Computed values

According to HSE06 hybrid DFT, ordered Rb₀.₅K₀.₅HI₂ [I422] has a Debye temperature from elastic constants of 110.0 K. According to MACE-MPA-0 (machine-learned potential), KRb₂Sn₂Cl₈ [P-1] has a Debye temperature from elastic constants of 142.3 K. At the PET-MAD-S 1.6 (machine-learned potential) level, Zr4MoW3Si4 [C2/m] shows a Debye temperature from elastic constants of 370.0 K. At the PET-MAD-S 1.6 (machine-learned potential) level, Ta₅Re₆Si [Cmmm] shows a Debye temperature from elastic constants of 331.4 K. At the DFT (PBEsol) level, Mg2Cd3SSe4 [R3m] shows a Debye temperature from elastic constants of 207.2 K. At the MACE-MPA-0 (machine-learned potential) level, Ba₂SrAlO [P4/mmm] shows a Debye temperature from elastic constants of 246.5 K. At the DFT (PBEsol) level, Ba₂TiSnO₆ [Fm-3m] shows a Debye temperature from elastic constants of 547.3 K. At the r2SCAN meta-GGA level, Ti2Rh2AsP [P-4m2] shows a Debye temperature from elastic constants of 398.9 K. At the PET-OMat-S (machine-learned potential) level, AgCuAlInTe₄ [I-4] shows a Debye temperature from elastic constants of 185.3 K. At the MACE-MPA-0 (machine-learned potential) level, TiTaNi₂Al₂Si₂ [Pmm2] shows a Debye temperature from elastic constants of 398.9 K. According to SevenNet-l3i5 (machine-learned potential), MoPb3O8 [Immm] has a Debye temperature from elastic constants of 281.8 K. At the PET-MAD-S 1.6 (machine-learned potential) level, Cd2SnSiP4 [Ama2] shows a Debye temperature from elastic constants of 308.0 K. At the DFT (PBEsol) level, Zr₅FePt₂ [Pbam] shows a Debye temperature from elastic constants of 198.9 K. At the r2SCAN meta-GGA level, ScTiVIr2 [I-4m2] shows a Debye temperature from elastic constants of 272.4 K. According to r2SCAN meta-GGA, ordered Pt₂AgSe₂.₅S₀.₅ [Cm] has a Debye temperature from elastic constants of 184.2 K. According to MACE-MPA-0 (machine-learned potential), PtCoCu₂ [I-4m2] has a Debye temperature from elastic constants of 314.8 K.